DFT results

Task: estimate the DFT (r2SCAN) result for CuAgC4N6 (Amm2) (+2% biaxial strain in the (001) plane) (remark: doubtful).
Answer: hole effective mass m_h* harmonically averaged over directions 5.073 m₀

Q: What does DFT (r2SCAN) give for Pb4SSe2Te (Imma) (Imma order with 62% unlike pairs)?
A: The hole effective mass m_h* harmonically averaged over directions is 0.115 m₀ and the relative energy E_rel (reference: P2/m ordering) is 15.74 meV/atom.

Task: estimate the LAK result for YLaGeN2O2 (P3m1).
Answer: hole effective mass m_h* harmonically averaged over directions 1.761 m₀

Q: What does DFT-PBEsol give for Pb2YSbO6 (Fm-3m) (remark: doubtful)?
A: The hole effective mass m_h* harmonically averaged over directions is 1.629 m₀.

Task: estimate the DFT-PBEsol result for GaAl3Cd2Te8 (C2).
Answer: hole effective mass m_h* harmonically averaged over directions 0.268 m₀

Task: estimate the DFT-PBEsol result for RbBe4As3 (P4/mmm) (on the lattice of CsBe4As3).
Answer: hole effective mass m_h* harmonically averaged over directions 0.250 m₀

Q: What does r2SCAN+D3(BJ) give for C6H5BrN2 (P-1) (at 1 GPa) (remark: doubtful)?
A: The hole effective mass m_h* harmonically averaged over directions is 5.351 m₀.

Task: estimate the rVV10 result for CBr4N2S3 (Pna21) (at 3 GPa).
Answer: hole effective mass m_h* harmonically averaged over directions 2.016 m₀

Task: estimate the DFT (LDA) result for Pb2BaP2O8 (R3m).
Answer: hole effective mass m_h* harmonically averaged over directions 2.030 m₀

Task: estimate the r2SCAN+SOC result for Sn4TiC5 (P3m1).
Answer: hole effective mass m_h* harmonically averaged over directions 0.506 m₀

Q: What does DFT-PBEsol give for PbHg2ZnTe4 (P-4m2) (remark: doubtful)?
A: The hole effective mass m_h* harmonically averaged over directions is 0.214 m₀.

Q: What does DFT-PBEsol give for KCsGe2As2 (P3m1) (remark: doubtful: the gap is so narrow that the bands may be inverted)?
A: The hole effective mass m_h* harmonically averaged over directions is 0.214 m₀.

Q: What does DFT (r2SCAN) give for UCaBa2O6 (Fm-3m) (remark: doubtful)?
A: The hole effective mass m_h* harmonically averaged over directions is 1.801 m₀.

Q: What does EV93 give for C7H8S (P21) (+3.6% biaxial strain in the (010) plane) (remark: doubtful)?
A: The hole effective mass m_h* harmonically averaged over directions is 5.799 m₀.

Task: estimate the AM05 result for anti-K2NiF4-type Bi2Ca4O (+1.5% biaxial strain in the (100) plane).
Answer: hole effective mass m_h* harmonically averaged over directions 0.167 m₀

Task: estimate the HSE06+D3 result for C20H8S2 (P21/c) (remark: doubtful).
Answer: hole effective mass m_h* harmonically averaged over directions 2.882 m₀